Simulation summary

Hf$_{2}$Ru$_{3}$Sb$_{2}$ in R3m / r2SCAN shifted to the HSE06 gap / ordinary index n$_{o}$ at 589 nm (E ⊥ c): 5.19 / refractive index n in the crystallographic c direction at λ = 589 nm: 4.96
orthorhombic RbK₂NpO₅ in Immm / r2SCAN shifted to the HSE06 gap + spin-orbit coupling / refractive index n along [100] at λ = 589 nm: 1.89 / refractive index n along [010] at λ = 589 nm: 1.88 / refractive index n in the crystallographic c direction at λ = 589 nm: 1.89
MgHgPtO$_{4}$ in Imma / r2SCAN shifted to the HSE06 gap / refractive index n along [100] at λ = 589 nm: 2.30 / refractive index n along [010] at λ = 589 nm: 2.60 / refractive index n in the crystallographic c direction at λ = 589 nm: 2.42
LiBi$_{3}$O$_{4}$I$_{2}$ in Amm2 / r2SCAN shifted to the HSE06 gap / refractive index n along [100] at λ = 589 nm: 2.61 / refractive index n along [010] at λ = 589 nm: 2.63 / refractive index n in the crystallographic c direction at λ = 589 nm: 2.47
Tl$_{2}$MnSnTe$_{4}$ in I$\bar{4}$2m / r2SCAN+rVV10 shifted to the HSE06 gap / ordinary index n$_{o}$ at 589 nm (E ⊥ c): 4.00 / refractive index n in the crystallographic c direction at λ = 589 nm: 4.24
Tl$_{2}$Ni(SO$_{4}$)$_{2}$·6H$_{2}$O in P2$_{1}$/c / r2SCAN+U shifted to the HSE06 gap / refractive index at 589 nm for light polarized at 52° to a: 1.66 / refractive index n along [010] at λ = 589 nm: 1.66 / index of refraction at 589 nm for light polarized 35° from the c-axis: 1.67; vs lab value: refractive index 1.6024 (Tutton's salt, at 589 nm, least principal value)
LaBiSe3 in P21/m / r2SCAN+rVV10 shifted to the HSE06 gap / refractive index at 589 nm for light polarized at 37° to a: 3.94 / index of refraction at 589 nm for light polarized 41° from the c-axis: 4.03 / refractive index n along [010] at λ = 589 nm: 4.57
C10H24Mn2O14 in P-1 / r2SCAN+rVV10 shifted to the HSE06 gap / index of refraction at 589 nm for light polarized 14° from the c-axis: 1.49 / real part of the refractive index at 589 nm with the electric field 30° off the b axis: 1.58 / refractive index at 589 nm for light polarized at 24° to a: 1.62